Calculated properties

gallium(III) nitride (GaN), defect pair of a Si substitutional on Ga and a vacancy on the Ga sublattice (Si_Ga–V_Ga), charge 0, spin 1, about C1 symmetry, nucleus: Ga with 4 N at 1.93 to 1.95 Å, 3.89 Å from the atom with the most spin by DFT-HSE06 (remark: the ground state is unsure; the isotropic part lacks core polarization) → isotropic ⁶⁹Ga hyperfine coupling a -48.3 MHz, axial ⁶⁹Ga hyperfine coupling b (A∥ = a + 2b) 1.76 MHz
gallium(III) arsenide (GaAs), defect pair of a N substitutional on As and a vacancy on the Ga sublattice (N_As–V_Ga), charge -1, spin 1, about Cs symmetry, nucleus: Ga with 4 As at 2.46 to 2.49 Å, 4.5 Å from the atom with the most spin, mean of 2 alike by PBEsol on HSE06 geometries (remark: the isotropic part lacks core polarization) → isotropic ⁶⁹Ga hyperfine coupling a 15.0 MHz, axial ⁶⁹Ga hyperfine coupling b (A∥ = a + 2b) 3.94 MHz